First-principles data

4H-SiC (P63mc), Ge on Si's site, 4H polytype, hexagonal (h) Si site, neutral, 1e20 defects/cm³ by HSE06 (partly with r2SCAN force constants) + T-matrix and Boltzmann transport (remark: the same calculation in r2SCAN missed its lab check) → average inverse relaxation time for phonon-defect scattering at 2 THz 0.22 ns⁻¹, average inverse relaxation time for phonon-defect scattering at 3 THz 1.4 ns⁻¹, average inverse relaxation time for phonon-defect scattering at 4 THz 7.1 ns⁻¹, average inverse relaxation time for phonon-defect scattering at 6 THz 170 ns⁻¹, average inverse relaxation time for phonon-defect scattering at 8 THz 110 ns⁻¹, average inverse relaxation time for phonon-defect scattering at 12 THz 57 ns⁻¹